DFT results

Within r2SCAN on HSE06 geometries, N substituting for O paired with F substituting for O in baddeleyite (ZrO$_2$) (charge -1, spin 1/2, on the O site with 4 Zr at a mean 2.21 Å and the O site with 3 Zr at a mean 2.09 Å, about C1 symmetry, nucleus: Zr with 7 O at 2.05 to 2.30 Å, 3.3 Å from the atom with the most spin) (remark: hardly checked against measurements for such a metal; the orbital term is left out, and may be large; the isotropic part lacks core polarization; in a test radical the isotropic part was over 25% off the all-electron value) is found to have an axial hyperfine parameter b of ⁹¹Zr (defined by A∥ = a + 2b) of -1.72 MHz.

Y on Hf's site in HfZrO4 (Pc) (polar orthorhombic phase, Hf and Zr in alternate (001) planes, charge 0, spin 1/2, about C1 symmetry, nucleus: Zr with 7 O at 2.03 to 2.29 Å, 2.29 Å from the atom with the most spin) was studied in r2SCAN on HSE06 geometries (remark: a lower, rearranged state exists; the defect's images may have set the spin's place; the isotropic part lacks core polarization; in a test radical the isotropic part was over 25% off the all-electron value), where its axial hyperfine parameter b of ⁹¹Zr (defined by A∥ = a + 2b) equals -0.64 MHz.